Computed values

r2SCAN meta-GGA gives intermetallic MgCu (space group #221) a calculated density of 4.81 g/cm^3, an energy relative to competing phases of 50 meV per atom, a cohesive energy Ec of 2.86 eV/atom and a density of states at the Fermi level of 0.28 per eV per atom. r2SCAN+rVV10 predicts that schafarzikite (FeSb2O4) has a calculated density of 5.61 g/cm^3, an energy relative to competing phases of 66 meV per atom and a cohesive energy Ec of 4.55 eV/atom. As measured, FeSb2O4 (P42/mbc) has a density of 5.53 g/cm³ (schafarzikite, single crystal). r2SCAN+U predicts that SrCoGeO4 (space group #9) has a calculated density of 4.67 g/cm^3 and an energy relative to competing phases of 33 meV per atom. r2SCAN meta-GGA predicts that the lutetium gold oxide Lu3AuO (space group #221) has a calculated density of 12.87 g/cm^3, an energy relative to competing phases of 146 meV per atom, a cohesive energy Ec of 5.42 eV/atom and a density of states at the Fermi level of 0.51 per eV per atom. GGA-PBE gives intermetallic Li2AgSn (space group #225) a calculated density of 5.74 g/cm^3, an energy relative to competing phases of 61 meV per atom, a cohesive energy Ec of 2.54 eV/atom and a density of states at the Fermi level of 0.30 per eV per atom. r2SCAN meta-GGA predicts that the gadolinium gold germanide GdAu2Ge2 (space group #139) has a calculated density of 11.59 g/cm^3, an energy relative to competing phases of 53 meV per atom, a cohesive energy Ec of 4.22 eV/atom and a density of states at the Fermi level of 0.26 per eV per atom. r2SCAN+rVV10 gives the cesium rubidium tin oxide CsRbSn2O3 (space group #166) a calculated density of 4.93 g/cm^3, an energy relative to competing phases of 6 meV per atom and a cohesive energy Ec of 4.06 eV/atom. r2SCAN meta-GGA predicts that intermetallic GdPt3 (space group #221) has a calculated density of 17.64 g/cm^3, an energy relative to competing phases of -36 meV per atom, a cohesive energy Ec of 6.27 eV/atom and a density of states at the Fermi level of 0.69 per eV per atom. r2SCAN meta-GGA predicts that TlNO2 (space group #36) has a calculated density of 5.90 g/cm^3 and a cohesive energy Ec of 3.57 eV/atom. When TlNO2 (CsCl type, Pm-3m) is measured, the density is 5.7 g/cm³ (single crystal, displacement in xylene). optB86b-vdW predicts that Pd2SeS3 (space group #9) has a calculated density of 5.23 g/cm^3. r2SCAN meta-GGA gives the sodium iron fluoride NaFeF4 (space group #14) a calculated density of 3.36 g/cm^3, an energy relative to competing phases of -6 meV per atom and a cohesive energy Ec of 4.32 eV/atom. In experiments on NaFeF4 (NaNbO2F2 type, P21/c), the density is 3.28 g/cm³ (single crystal, measured density). r2SCAN meta-GGA gives Hf2Nb3Ir3 (space group P63/mcm) a calculated density of 14.12 g/cm^3, a cohesive energy Ec of 7.11 eV/atom and a density of states at the Fermi level of 1.018 per eV per atom. DFT-LDA gives intermetallic LuOs2 (space group #194) a calculated density of 18.45 g/cm^3 and a density of states at the Fermi level of 0.98 per eV per atom. r2SCAN meta-GGA predicts that the cesium silver antimonide CsAgSb (space group #63) has a calculated density of 4.82 g/cm^3, an energy relative to competing phases of 73 meV per atom and a cohesive energy Ec of 2.37 eV/atom. r2SCAN+rVV10 predicts that the magnesium thorium iodide Mg2ThI6 (space group #156) has a calculated density of 5.48 g/cm^3, an energy relative to competing phases of 4 meV per atom and a cohesive energy Ec of 3.30 eV/atom. r2SCAN meta-GGA gives Ni12H (space group P-3m1) a calculated density of 9.12 g/cm^3, an energy relative to competing phases of 20 meV per atom, a cohesive energy Ec of 4.46 eV/atom and a density of states at the Fermi level of 1.30 per eV per atom. r2SCAN meta-GGA predicts that the tantalum iridium silicide TaIrSi (space group #189) has a calculated density of 15.07 g/cm^3, an energy relative to competing phases of 114 meV per atom, a cohesive energy Ec of 7.35 eV/atom and a density of states at the Fermi level of 0.69 per eV per atom. r2SCAN meta-GGA gives Cr2SbAsO6 (space group #26) a calculated density of 6.00 g/cm^3, an energy relative to competing phases of 202 meV per atom and a cohesive energy Ec of 4.64 eV/atom. r2SCAN meta-GGA predicts that intermetallic La5Al8 (space group #160) has a calculated density of 4.75 g/cm^3, an energy relative to competing phases of 121 meV per atom, a cohesive energy Ec of 4.12 eV/atom and a density of states at the Fermi level of 0.61 per eV per atom. GGA-PBEsol gives K2Ag4Cr3O12 (space group P1) a calculated density of 4.35 g/cm^3. r2SCAN meta-GGA gives the hafnium tungsten fluoride HfWF3 (space group #47) a calculated density of 7.28 g/cm^3, an energy relative to competing phases of 1383 meV per atom, a cohesive energy Ec of 5.09 eV/atom and a density of states at the Fermi level of 0.24 per eV per atom. r2SCAN meta-GGA gives elpasolite Cs2KInF6 (space group #225) a calculated density of 4.46 g/cm^3, an energy relative to competing phases of -39 meV per atom and a cohesive energy Ec of 4.01 eV/atom. r2SCAN meta-GGA gives the nickel tin oxide NiSnO3 (space group #148) a calculated density of 6.75 g/cm^3, an energy relative to competing phases of 62 meV per atom and a cohesive energy Ec of 4.81 eV/atom. r2SCAN meta-GGA gives CsV2S2F (space group #123) a calculated density of 4.15 g/cm^3, an energy relative to competing phases of 111 meV per atom and a cohesive energy Ec of 4.52 eV/atom.